Simulation summary

Compound  Functional  Remark  Density [g/cm³]  Young's modulus [GPa]  Mean coordination of the cations  Mean bond length [Å]  Formation energy [eV/atom]
amorphous Si88Y12 oxynitride with 55% N  r²SCAN+rVV10  a learned potential made the glass  3.195  175  4.34  1.840  -1.97
amorphous Si0.4Y0.32Al0.28O1.389N0.208  r²SCAN+rVV10  a learned potential made the glass  3.621  112  4.89  1.982  -3.07